First-principles data

We ran r²SCAN on SrCaY4Ag4Au2 (Imm2) and found that its average distance from Sr to its 14 nearest neighbors is 3.481 Å.